With r2SCAN, we obtain for SrNi5Ge3 (Cmcm) a mean Bader basin volume (Sr) of 18.0 Å³, a mean Bader basin volume (Ni) of 13.3 Å³ and a mean Bader basin volume (Ge) of 16.8 Å³. With r2SCAN, we obtain for Sr<sub>3</sub>MgZn<sub>8</sub> (R3m, no. 160) a mean Bader basin volume (Sr) of 19.2 Å³, a mean Bader basin volume (Mg) of 10.1 Å³ and a mean Bader basin volume (Zn) of 22.8 Å³.